Calculated properties

## ZrPt₅P (P4/mmm)
r2SCAN meta-GGA results
average QTAIM charge of Zr: 1.99 e
average QTAIM charge of Pt: -0.45 e
average QTAIM charge of P: 0.25 e